Simulation summary

Q: What does DFT-r2SCAN give for Ta3Be2GaC (P3m1, no. 156)?
A: The volume is 13.7 Å³/atom.

Q: What does DFT-r2SCAN give for the orthorhombic perovskite CaMnO3(210) surface?
A: The surface energy is 1.56 J/m2.

Experimentally, Tl2Sn2S3 (monoclinic) has a density of 6.54 g/cm³.
Q: What does r²SCAN+rVV10 give for Tl2Sn2S3 (C2/c)?
A: The density is 6.44 g/cm³, the energy above competing phases is -9 meV/atom and the cohesive energy is 3.47 eV/atom.

Task: estimate the DFT-HSE06 result for ordered In0.2Al0.8P (I-4, no. 82).
Answer: calculated least direct gap 2.77 eV